Calculations on the (111) facet of YWO₄ in Cmmm (terminated by O over O and YW) with r2SCAN+U yield an outer atoms move out from slab middle (O) of -0.20 Å.
Calculations on the (110) facet of Ti₂OF₅ in I4/mmm (terminated by a half-occupied layer of F over Ti₂OF₃) with r²SCAN yield an outer atoms move out from slab middle (F) of 0.10 Å.
With r²SCAN, we obtain for the (110) surface of Ba2InGaO5 in Imma (ending in half a plane of InO over Ba) an outer atoms move out from slab middle (O) of -0.56 Å and an outer atoms move out from slab middle (In) of -0.52 Å.
With r²SCAN, we obtain for the (201) facet of aeschynite-type calcium metatantalate (terminated by 2 O over 2 O and Ca) an outer atoms move out from slab middle (O) of 0.00 Å.